Task: estimate the MACE-MPA-0+D3(BJ) (machine-learned potential) result for Zn2SnGeO6 [R3, no. 146].
Answer: formation energy -1.75 eV per atom

Task: estimate the PBE result for BiMn2SbO6 [Cm, no. 8].
Answer: density of states within about 0.2 eV of the Fermi level 0.140 states/eV per atom, spin polarisation near the Fermi level 100 % and largest spin moment on one atom 3.707 μB

Q: What does GW (G0W0 from LDA) give for wurtzite AlN [P63mc] (-2% uniaxial strain along [0001])?
A: The calculated smallest direct gap is 5.673 eV.
When unstrained AlN (2H, P63mc) is measured, the band gap is 6.2 eV (300 K).

Task: estimate the r2SCAN+rVV10 result for FeCoNi [P3m1, no. 156] (+2% uniaxial deformation along [0001]).
Answer: density of states within about 0.2 eV of the Fermi level 0.936 states/eV per atom, mean Fermi velocity 3.231 10⁵ m/s, spin polarisation near the Fermi level -71.37 % and largest spin moment on one atom 2.775 μB

Q: What does PBEsol give for PdMg2Zn [P4/mmm, no. 123]?
A: The density is 5.685 g/cm³, the mean distance to the nearest neighbour is 2.758 Å, the lattice constant a is 4.389 Å, the lattice constant c is 3.343 Å and the mean distance from the Mg site to its 12 nearest neighbours is 2.873 Å.

Task: estimate the HSE06 result for InGaAs2 [Cm] (Cm order with 44% unlike pairs) (remark: doubtful: it includes the strain energy of another functional's geometry).
Answer: energy relative to the Cm order with 61% unlike pairs 10.39 meV/atom

Task: estimate the HSE06@PBE result for Ru4Ge3Si [R3, no. 146] (-2% (0001) biaxial strain) (remark: doubtful: the step to a band edge, which was taken from another method's bands, may not hold here).
Answer: calculated smallest direct gap 0.355 eV

Q: What does rev-vdW-DF2 give for Mn2SeTe [P-6m2, no. 187] (+1.6% (0001) biaxial strain) (remark: doubtful)?
A: The density of states within about 0.2 eV of the Fermi level is 0.106 states/eV per atom.

Q: What does RPBE give for Ti3MoSe4Te4 [P3m1] (on the lattice of W3MoSe4Te4)?
A: The density of states within about 0.4 eV of the Fermi level is 0.587 states/eV per atom.

Task: estimate the PBEsol result for infinite-layer CaFeO2 [P4/mmm, no. 123].
Answer: calculated band gap 0.00 eV

Q: What does PBE+D3(BJ) give for pyrite-type FeSe2?
A: The density is 7.613 g/cm³, the mean distance to the nearest neighbour is 2.368 Å, the lattice constant a is 5.714 Å and the shortest distance from Fe to another atom is 2.368 Å.
Experimentally, FeSe2 (Pa-3) has a density of 7.34 g/cm³ (dzharkenite, pyrite type, from X-ray cell) and a = 5.783 Å (pyrite, synthesized under high pressure).

Task: estimate the revPBE+D3 result for Al5P4Bi [I-4, no. 82].
Answer: hole mass (harmonic mean over directions) 0.327 m_e, shear modulus (Hill average) 42.86 GPa, Young's modulus (Hill average) 108.4 GPa, elastic constant C11 123.9 GPa and elastic constant C12 47.89 GPa

Task: estimate the PBE result for SnGe [P2].
Answer: shortest distance from Sn to another atom 2.834 Å

Task: estimate the PET-MAD-S 1.6 (machine-learned potential) result for Ge2SeTe [P4/mmm, no. 123] (under 1.5 GPa pressure) (remark: without LO-TO splitting).
Answer: highest zone-center phonon 90 cm⁻¹

Task: estimate the PET-OMat-S+D3(BJ) (machine-learned potential) result for W4Se7Te [Pm, no. 6] (-1.6% (001) biaxial strain).
Answer: volume 20.1 Å³ per atom

Task: estimate the MACE-MPA-0 (machine-learned potential) result for GeSnO4 [Pmmm, no. 47].
Answer: volume 11.2 Å³ per atom

Q: What does PBE give for alphaII-VPO5 (remark: doubtful: it includes the strain energy of another functional's geometry)?
A: The energy relative to the C2/c structure is -67.54 meV/atom.

Q: What does LDA give for h-BN (-0.75% (0001) biaxial strain)?
A: The energy relative to the unstrained cell is 4.081 meV/atom and the mean in-plane stress, positive in tension is -9.064 GPa.

Q: What does GFN1-xTB (tight binding) give for GeSi9 [Cm, no. 8] (remark: doubtful)?
A: The electron effective mass is 0.37 electron masses.

Q: What does GLLB-SC give for MoSSe [P3m1, no. 156] (+1% (0001) biaxial strain)?
A: The calculated smallest direct gap is 0.500 eV.

Task: estimate the SevenNet-l3i5 (machine-learned potential) result for CaBe2Ge2-type ThNi2P2 (+0.75% (100) biaxial strain).
Answer: energy relative to the unstrained cell 1.214 meV/atom and mean in-plane stress, positive in tension 1.700 GPa

Task: estimate the PBEsol result for ScCu2InO4 [C2/m, no. 12].
Answer: elastic Debye temperature 378.8 K

Task: estimate the SevenNet-l3i5 (machine-learned potential) result for Mg3ZnO4 [P4/mmm, no. 123].
Answer: elastic Debye temperature 704.7 K

Q: What does rSCAN give for Sc2AlBi3 [P-6m2, no. 187]?
A: The density of states within about 0.2 eV of the Fermi level is 0.295 states/eV per atom.